Calculated properties

We ran r²SCAN+rVV10 on Ca+Zr co-substituted rocksalt GaN (cation-site fractions: 16.7% Ca, 16.7% Zr) (stress-free, one quasi-random Ga32Ca8Zr8N48 cell) (remark: not checked against measurements) and found that its cell parameter a is 4.505 Å. We ran r²SCAN+rVV10 on Pca2_1 ZrO₂:Ge with 3.12% Ge on the cation sublattice and 1.56% uncompensated O vacancies on the O sublattice (stress-free, one quasi-random Zr31GeO63 cell) (remark: not checked against measurements) and found that its cell parameter a is 5.279 Å, its b lattice parameter is 5.053 Å and its lattice parameter c is 5.095 Å. We ran r²SCAN+rVV10 on perovskite SrTiO3 with 2 Na for Sr and 1 O vacancy in 4 formula units (lowest arrangement found, stress-free, space group Cm, pseudocubic axes a ≤ b ≤ c) (remark: not checked against measurements) and found that its lattice parameter along the a axis is 3.730 Å, its b-axis lattice constant is 3.919 Å, its c is 4.027 Å, its volume per f.u. is 58.79 Å³, its average bond angle at anions shared by neighboring octahedra is 157.0 ° and its maximum angular distortion of the unit cell from 90° is 3.0 °. As measured, Zr2Si (I4/mcm) has a = 6.609, c = 5.298 Å (C16). We ran DFT (r2SCAN) on dizirconium silicide (I4/mcm) and found that its unit-cell edge length a is 6.6291 Å and its c is 5.2977 Å. We ran DFT (LDA) on wurtzite GaN co-doped with Zn (12.5% of cation sites) and W (4.17% of cation sites) (stress-free, one quasi-random Ga40Zn6W2N48 cell) (remark: not checked against measurements) and found that its cell parameter a is 3.175 Å and its lattice parameter c is 5.157 Å. When rock-salt MgO with 4 Be for Mg in 16 formula units (one quasi-random cell, stress-free, space group P1, pseudocubic axes a ≤ b ≤ c) is calculated with r²SCAN+rVV10 (remark: not checked against measurements), the lattice parameter along the a axis is 4.143 Å, the b-axis lattice constant is 4.151 Å, the c is 4.178 Å, the volume per f.u. is 17.94 Å³ and the maximum angular distortion of the unit cell from 90° is 1.5 °. We ran DFT (LDA) on layered hexagonal phase of GaN with a scandium cation fraction of 25%, constrained to stay flat (stress-free, one quasi-random Ga36Sc12N48 cell) and found that its cell parameter a is 3.388 Å and its lattice parameter c is 4.524 Å. When TiO₂ in the rutile structure with Hf occupying 1 of the Ti sites in 8 formula units ((110) film clamped to the lattice of IrO2, space group Cm, the ideal rutile cell's axes a ≤ b) is calculated with DFT (LDA) (remark: not checked against measurements; functionals give different space groups; for one orientation of the dopants), the lattice parameter along the a axis is 4.469 Å, the b-axis lattice constant is 4.469 Å, the c is 3.140 Å, the volume per f.u. is 31.35 Å³ and the maximum angular distortion of the unit cell from 90° is 0.4 °.